- inward hopping of N at the Ru (10-11) facet, N coverage 1.5 atoms/nm², from the most stable surface site to the most stable subsurface site up to 2.15 Å deep: rev-vdW-DF2 + harmonic transition-state theory (remark: this method missed its lab check) lg(k/s⁻¹) at 200 °C -11.9, lg(k/s⁻¹) at 300 °C -7.6, lg(k/s⁻¹) at 400 °C -4.6
- HfAl₂O₅ glass, reaction Al-O + H2 → Al-H + H-O of one molecule with one Al-O bond, one representative site: d(Al–O) = 1.79 Å, attacked Al neighbors 4 O, leaving O neighbors 1 Al + 2 Hf, ∠Al–O–X = 120°, 128° from this bond: transition-state theory on r2SCAN+rVV10 (remark: not checked against measurements; a learned potential made the glass; other bonds change too; may be several orders of magnitude too high; the search is unsure in glasses with a metal; the attacked bond doesn't fully break; no tunnelling or back reaction) log10 of the reaction rate constant k in s⁻¹ at 25 °C, starting from the molecular precursor state beside the bond -25.4, log10 of the rate in s⁻¹, normalized per bond, at the equilibrium gas loading for 1 bar and 25 °C -37.2
- WO₃ glass, reaction W-O + HCl → W-Cl + H-O of one molecule with one W-O bond, single typical site: bond length 1.93 Å, W under attack with 6 O neighbors, departing O with 2 W neighbors and a bond angle of 109°: transition-state theory on r2SCAN+rVV10 (remark: not checked against measurements; a learned potential made the glass; its cells are open ones, with large voids; may be several orders of magnitude too high; the search is unsure in glasses with a metal; the attacked bond doesn't fully break; no tunnelling or back reaction) log10 of the reaction rate constant k in s⁻¹ at 25 °C, starting from the molecular precursor state beside the bond -4.4, log10 of the rate in s⁻¹, normalized per bond, at the equilibrium gas loading for 1 bar and 25 °C -4.5
- gas-phase reaction Al(CH3)I2 → AlI + CH3I: transition-state theory on CCSD(T)//PBE0-D3(BJ) with Lindemann falloff (remark: the same calculation in ωB97M-V missed its lab check on main-group rates) log10 of the pressure-dependent rate constant in s⁻¹ at 300 °C and 100 Pa of N₂ -21.7
- outward C migration at the Ni-terminated (100) surface of Ni₂Si in its δ phase, axis setting b < a < c, 1.9 C atoms nm⁻², from the most stable site in the 2.15–4.3 Å depth window to that in the 0–2.15 Å window: BEEF-vdW + harmonic transition-state theory on rescaled rev-vdW-DF2 geometries and vibrations (remark: not checked against measurements; the saddle leads to a state with a displaced host atom) lg(k/s⁻¹) at 200 °C 6.3, lg(k/s⁻¹) at 300 °C 7.5, lg(k/s⁻¹) at 400 °C 8.4
- inward migration of phosphorus at the Si/Ti-terminated (0001) surface of Ti₅Si₃, P coverage 2.1 atoms/nm², from the most stable surface site to the most stable subsurface site up to 2.15 Å deep: RPBE + harmonic transition-state theory on rescaled rev-vdW-DF2 geometries and vibrations (remark: not checked against measurements) lg(k/s⁻¹) at 200 °C -11.5, lg(k/s⁻¹) at 300 °C -7.3, lg(k/s⁻¹) at 400 °C -4.4
- out-diffusion of nitrogen at the (111) face of molybdenum, 3 N* per cell, areal density 5.8 nm⁻², weakest-binding N emerging from its minimum-energy site ≤ 2.15 Å deep to its minimum-energy surface site, other N* staying adsorbed: RPBE + harmonic transition-state theory on rescaled rev-vdW-DF2 geometries and vibrations (remark: not checked against measurements) lg(k/s⁻¹) at 200 °C -1.4, lg(k/s⁻¹) at 300 °C 1.2, lg(k/s⁻¹) at 400 °C 2.9
- outward diffusion of H at the Al-terminated γ-TiAl(110) surface, indices of the four-atom cell, the most weakly bound atom of an adsorbed layer of 10.2 H atoms/nm² (7 per cell), with the others left on the surface, from its most stable site up to 2.15 Å deep to that on the surface, no tunneling: RPBE + harmonic transition-state theory on rescaled rev-vdW-DF2 geometries and vibrations (remark: not checked against measurements; rough, as the saddle is mainly a motion of other atoms) lg(k/s⁻¹) at 200 °C 4.6, lg(k/s⁻¹) at 300 °C 6.0, lg(k/s⁻¹) at 400 °C 7.0
- hydrogenated amorphous silicon carbonitride (a-SiCN:H, 21 at.% H, Si₄₆N₃₂C₂₆H₂₈ cell), reaction Si-H + HCl → Si-Cl + H2 of one molecule with one Si-H bond, for one representative 1.5 Å bond, attacked Si with Si–H 1.50 Å and Si–C 1.82, 1.84 and 1.88 Å, leaving H bonded to 1 Si: transition-state theory on r2SCAN+rVV10 (remark: not checked against measurements; the glass is a bond-switching model; other bonds change too; this glass's gap and easiest reactions may be those of defects; no tunnelling or back reaction) log10 of the reaction rate constant k in s⁻¹ at 400 °C, starting from the molecular precursor state beside the bond 9.4, log10 of the rate in s⁻¹, normalized per bond, at the equilibrium gas loading for 1 bar and 400 °C -3.8, log10 of the reaction rate constant k in s⁻¹ at 900 °C, starting from the molecular precursor state beside the bond 11.1, log10 of the rate in s⁻¹, normalized per bond, at the equilibrium gas loading for 1 bar and 900 °C 0.4
- outward diffusion of C at the Si-terminated ZrSi2(021) surface, axes c < a < b, 1.6 C atoms/nm², from its most stable site 2.58 to 5.16 Å deep to that up to 2.58 Å deep: BEEF-vdW + harmonic transition-state theory on rescaled rev-vdW-DF2 geometries and vibrations (remark: not checked against measurements) lg(k/s⁻¹) at 200 °C 4.7, lg(k/s⁻¹) at 300 °C 6.2, lg(k/s⁻¹) at 400 °C 7.2
- diffusion of subsurface B toward the Co/Si-terminated CoSi₂(110) surface, boron at 1.2 atoms/nm², resurfacing from the most favorable site at most 2.15 Å deep to the most favorable surface site: rev-vdW-DF2 + harmonic transition-state theory (remark: not checked against measurements; a host atom moved far off its site) lg(k/s⁻¹) at 200 °C 8.8, lg(k/s⁻¹) at 300 °C 9.5, lg(k/s⁻¹) at 400 °C 10.0
- F diffusion toward the bulk at the Si-terminated PtSi(011) surface, lattice parameters ordered b < a < c, 1.3 atoms nm⁻² F, F moving from its lowest-energy site at 0–2.37 Å depth to its lowest-energy site at 2.37–4.73 Å depth: rev-vdW-DF2 + harmonic transition-state theory (remark: not checked against measurements) lg(k/s⁻¹) at 200 °C -6.6, lg(k/s⁻¹) at 300 °C -3.2, lg(k/s⁻¹) at 400 °C -0.8
- N diffusion toward the bulk at the Si-terminated NbSi₂(10-12) surface, most weakly bound atom of a 9.8 atoms/nm² N adlayer (10 per cell), the rest remaining adsorbed, from its most stable subsurface site within 2.15 Å of the surface to its most stable site at a depth of 2.15–4.3 Å: rev-vdW-DF2 + harmonic transition-state theory (remark: not checked against measurements; the layer reconstructs the surface, and other reconstructions may be lower) lg(k/s⁻¹) at 200 °C -7.1, lg(k/s⁻¹) at 300 °C -3.5, lg(k/s⁻¹) at 400 °C -1.0
- InGaZnO₄ glass, reaction In-O + NH3 → In-NH2 + H-O of one molecule with one In-O bond, one reaction site selected for a low transition state, bond length 2.12 Å, 6 O on the attacked In, 1 Zn and 2 In on the leaving O, angles to that bond at O of 116° and 138°: transition-state theory on r2SCAN+rVV10 (remark: not checked against measurements; a learned potential made the glass; other bonds change too; the search is unsure in glasses with a metal; includes the molecule's move from another atom, where it may react more easily; no tunnelling or back reaction) log10 of the reaction rate constant k in s⁻¹ at 400 °C, starting from the molecular precursor state beside the bond 10.6, log10 of the reaction rate constant k in s⁻¹ at 900 °C, starting from the molecular precursor state beside the bond 11.7
- O migration toward the Sc-terminated (010) face of ScSi from below, axes c < a < b, the most weakly bound atom of an adsorbed layer of 5.2 O atoms/nm² (3 per cell), with the others left on the surface, from its most stable site up to 2.15 Å deep to that on the surface: rev-vdW-DF2 + harmonic transition-state theory (remark: not checked against measurements) lg(k/s⁻¹) at 200 °C 7.3, lg(k/s⁻¹) at 300 °C 8.4, lg(k/s⁻¹) at 400 °C 9.1
- inward migration of fluorine at the Ni/Si-terminated (010) surface of NiSi, in the b < a < c setting, the least strongly adsorbed atom of 5.2 F atoms/nm² (3 atoms/cell), the others still on the surface, from the most stable adsorbed site to the most stable site in the top 2.15 Å: BEEF-vdW + harmonic transition-state theory on rescaled rev-vdW-DF2 geometries and vibrations (remark: not checked against measurements; rough, as the saddle is mainly a motion of other atoms; the saddle leads to a state with a displaced host atom) lg(k/s⁻¹) at 200 °C -29.2, lg(k/s⁻¹) at 300 °C -21.9, lg(k/s⁻¹) at 400 °C -16.8
- outward O diffusion at stepped Rh(211), 5.6 O/nm² adlayer (4/cell), weakest-bound atom, 2.15–4.3 Å deep → subsurface ≤ 2.15 Å deep, most stable site of each range, rest on the surface: r2SCAN+rVV10 + harmonic transition-state theory on rescaled rev-vdW-DF2 geometries and vibrations (remark: not checked against measurements; the slab may have a lower magnetic state) lg(k/s⁻¹) at 200 °C 0.7, lg(k/s⁻¹) at 300 °C 2.9, lg(k/s⁻¹) at 400 °C 4.4